Calculated properties

ThY2H9 (space group Immm) was studied in r2SCAN, where its formation energy per atom equals -0.6 eV/atom.
AcRu2In2B (space group P4/mmm) was studied in PBEsol, where its density equals 9.81 g/cm3 and its DOS at EF equals 0.28 per eV per atom.
Within PBEsol, Nb2BAs (space group P6_3/mmc) is found to have a calculated E_gap of 0.0 eV.
Within DD-r2SCANH with spin-orbit coupling, MgTl2Cl2F2 (space group I4/mmm) is found to have a calculated E_gap of 4.8 eV.
Within r2SCAN, VCuBe4 (space group F-43m) is found to have a density of 4.31 g/cm3, a formation energy ΔEcp relative to the most competing phases of 158 meV atom⁻¹, a cohesive energy of 4.00 eV/atom and a DOS at EF of 0.32 per eV per atom.
Within r2SCAN, ZnGa2SiN4 (space group Pmn21) is found to have a m*_DOS,e of 0.26 mₑ, an electron effective mass in the lightest direction of 0.25 mₑ, an electron effective mass in the heaviest direction of 0.28 mₑ, a splitting between the lowest and next conduction bands at the conduction band minimum of 2.36 eV, a hole DOS mass of 1.64 mₑ and a mh* along the lightest direction of 1.18 mₑ.
Be3MoB2 (space group P6/mmm) was studied in r2SCAN, where its net magnetic moment μ equals 0.0 Bohr magnetons per atom.
CaLiSi (space group Immm) was studied in r2SCAN, where its density equals 1.93 g/cm3, its formation energy ΔEcp relative to the most competing phases equals 160 meV atom⁻¹, its cohesive energy equals 3.08 eV/atom and its DOS at EF equals 0.40 per eV per atom.
Cs2NaTaO8 (space group I-42m) was studied in r2SCAN, where its density equals 4.87 g/cm3, its formation energy ΔEcp relative to the most competing phases equals 201 meV atom⁻¹ and its cohesive energy equals 4.24 eV/atom.
Within r2SCAN, SnRh2Lu (space group Fm-3m) is found to have a density of 11.91 g/cm3, a formation energy ΔEcp relative to the most competing phases of 14 meV atom⁻¹, a cohesive energy of 5.49 eV/atom and a DOS at EF of 0.50 per eV per atom.
ZrCeN2Se (space group P3m1) (temperature: 300) was studied in r2SCAN, where its phonon thermal conductivity κph in the direction where it is highest, from the Boltzmann equation with r2SCAN at 300 K equals 11.16 W m-1 K-1, its lattice thermal conductivity along the least conductive direction at 300 K (BTE, r2SCAN) equals 6.92 W m-1 K-1, its lattice thermal conductivity anisotropy ratio κ_max/κ_min at 300 K (BTE, r2SCAN) equals 1.61, its directionally averaged lattice thermal conductivity κl at 300 K for a monoisotopic composition (Peierls–Boltzmann equation, r2SCAN) equals 10.14 W m-1 K-1, its mean relative spectral width of the phonon modes at 300 K from Boltzmann transport theory at the r²SCAN level equals 1.4 % and its relative coherence contribution to the lattice thermal conductivity at 300 K (BTE, r2SCAN) equals 1 %.
Within HSE06, KAl(CN2)2 (space group I-42d) is found to have a calculated E_gap of 6.1 eV.